DFT results

formula; symmetry; case; lab value; functional; result
lanthanum vanadium sulfide LaVS4; I41/a; -; -; DFT-r2SCAN; "ρ_calc 3.702 g/cm^3; ⟨d_NN⟩ 2.291 Å; length of lattice vector a 6.240 Å; unit-cell parameter c 14.66 Å; average S-site bond length (first coordination sphere) 2.154 Å"
Ni3Zr3Ge2Si; P-62m; -; -; DFT-r2SCAN; "ρ_calc 7.508 g/cm^3; ⟨d_NN⟩ 2.541 Å; length of lattice vector a 6.461 Å; unit-cell parameter c 3.813 Å; mean bond length between the Ni site and its 12 nearest neighbours 2.765 Å"
CoCr2TiSe6; R3; -; -; DFT-r2SCAN; "ρ_calc 5.837 g/cm^3; ⟨d_NN⟩ 2.469 Å; length of lattice vector a 6.281 Å; unit-cell parameter c 17.10 Å; mean bond length between the Co site and its 6 nearest neighbours 2.448 Å"
KTaO3; Pm-3m; -1% biaxial strain in the (110) plane; unstrained KTaO3 (cubic, Pm-3m): density 7.015 g/cm³ (single crystal); DFT-HSE06; "ρ_calc 7.114 g/cm^3; ⟨d_NN⟩ 2.144 Å; d_min(Ta–first shell) 1.974 Å; longest Ta bond length in the first coordination shell 1.991 Å; lattice strain Δd/d_0 of the (110) planes 0.662 %"
niobium tantalum carbide Nb3TaC3; R3m; -; -; DFT-r2SCAN; "ρ_calc 9.437 g/cm^3; ⟨d_NN⟩ 2.195 Å; length of lattice vector a 3.139 Å; unit-cell parameter c 30.66 Å; mean bond length between the Ta site and its 3 nearest neighbours 2.163 Å"
zinc bismuth lead oxide ZnBi2PbO6; R3; -; -; DFT-PBEsol; "ρ_calc 9.259 g/cm^3; ⟨d_NN⟩ 2.141 Å; length of lattice vector a 5.810 Å; unit-cell parameter c 28.95 Å; mean bond length between the Zn site and its 6 nearest neighbours 2.137 Å"
BaBi2S6; P-31m; -; -; DFT-r2SCAN; "ρ_calc 4.571 g/cm^3; ⟨d_NN⟩ 2.686 Å; length of lattice vector a 6.728 Å; unit-cell parameter c 6.929 Å; mean bond length between the S site and its 2 nearest neighbours 2.623 Å"
indium scandium nitride InSc3N4; Imm2; -; -; DFT-r2SCAN; "ρ_calc 4.597 g/cm^3; ⟨d_NN⟩ 2.149 Å; length of lattice vector a 3.729 Å; cell parameter along the b axis 9.151 Å; unit-cell parameter c 6.472 Å; mean bond length between the In site and its 3 nearest neighbours 2.177 Å"